Formula & Symmetry & Theory & Lowest optical phonon at the zone centre (negative if imaginary) [cm⁻¹] \\
\hline
monoclinic In₃AlB₂N₆ & Cm, No. 8 & PET-MAD-S 1.6 (machine-learned potential) & -354.6 \\
BC8 elemental silicon & - & WC & 151.9 \\